rock-salt indium(III) phosphide, point defect $\mathrm{W_{In}}$, substituted fraction x = 1/16 by r2SCAN+rVV10 (remark: doubtful: it includes the strain energy of another functional's geometry) => substitution energy 0.78 eV
InAl$_{5}$As$_{3}$Sb$_{3}$ (space group P3m1), point defect $\mathrm{S_{Sb}}$ (site 3 of 3), substituted fraction x = 1/9 by r2SCAN+rVV10 (remark: doubtful: it includes the strain energy of another functional's geometry) => substitution energy -0.48 eV
Sc$_{3}$GeN$_{2}$ (space group P6$_{3}$/mmc), point defect $\mathrm{As_{N}}$, substituted fraction x = 1/12 by DFT-HSE06 => substitution energy 3.16 eV
H$_{6}$AlO$_{4}$I (space group C2/c), point defect $\mathrm{Te_{I}}$, substituted fraction x = 1/4 by DFT-HSE06 => substitution energy 2.38 eV
YCr$_{4}$Cu$_{3}$O$_{12}$ (space group Im$\bar{3}$), point defect $\mathrm{W_{Cr}}$, substituted fraction x = 1/8 by DFT-PBEsol => substitution energy -0.95 eV
ZrIBr$_{2}$ (space group Cmcm), point defect $\mathrm{Se_{Br}}$, substituted fraction x = 1/16 by PET-OMAD-S (machine-learned potential) (remark: doubtful: it includes the strain energy of another functional's geometry) => substitution energy 0.47 eV
MnP-type PdSi (space group Pnma), Pt substituting for Pd, 1 in 16 by SevenNet-0 (machine-learned potential) (remark: doubtful: it relaxed to a cell whose proportions differ from the given one's by over 8%) => substitution energy -0.20 eV
isoferroplatinum (FePt$_{3}$), point defect $\mathrm{Ge_{Pt}}$, substituted fraction x = 1/24 by PET-OMat-S (machine-learned potential) (remark: not the ground state) => substitution energy -0.09 eV
Y$_{2}$MnPt$_{3}$Al$_{4}$ (space group C222), point defect $\mathrm{Cd_{Al}}$ (site 2 of 3), substituted fraction x = 1/12 by DFT-HSE06 (remark: doubtful: it includes the strain energy of another functional's geometry) => substitution energy 1.61 eV
Ge$_{2}$Sb$_{2}$SeTe$_{4}$ (space group Cm), point defect $\mathrm{Pb_{Sb}}$ (next to 2 Se and 4 Te), substituted fraction x = 1/8 by r2SCAN+rVV10 (remark: doubtful) => substitution energy -0.57 eV
AuSe6Br2 (space group P-1), I substituting for Br, 1 in 6 by HSE06+D3(BJ) (remark: doubtful: it includes the strain energy of another functional's geometry) => substitution energy 0.02 eV
HfNbTe$_{4}$ (space group P$\bar{3}$m1), point defect $\mathrm{Bi_{Nb}}$, substituted fraction x = 1/4 by rev-vdW-DF2 (remark: doubtful: it includes the strain energy of another functional's geometry) => substitution energy 1.71 eV
HHgOF (space group P2$_{1}$2$_{1}$2$_{1}$), point defect $\mathrm{Zn_{Hg}}$, substituted fraction x = 1/8 by rVV10 => substitution energy -2.39 eV
AgCuHgGeSe$_{4}$ (space group I$\bar{4}$), point defect $\mathrm{Ga_{Hg}}$, substituted fraction x = 1/4 by DFT (LDA) (remark: doubtful: it includes the strain energy of another functional's geometry) => substitution energy -0.34 eV
lithium niobate-type zinc metagermanate, point defect $\mathrm{As_{Ge}}$, substituted fraction x = 1/8 by AM05 (remark: doubtful: it includes the strain energy of another functional's geometry) => substitution energy 2.52 eV
Sr$_{2}$TiPbO$_{6}$ (space group P2$_{1}$/c), point defect $\mathrm{F_{O}}$ (site 2 of 3), substituted fraction x = 1/24 by SevenNet-0 (machine-learned potential) => substitution energy -1.76 eV